{"formula": "PdPtSi2", "sg": "Pmc21, #26", "xc": "PET-OMat-S (machine-learned potential)", "ΔHf [eV/atom]": -0.60}